Simulation summary

Sn3Ge5S2Se4Te2 (I4mm) by DFT (PBEsol) (remark: doubtful: the cell and its end members may not have kept one structure) => ΔH_mix relative to Sn₄SSe₂Te (P4mm) and Ge₄SSe₂Te (P4mm) -4.300 meV/atom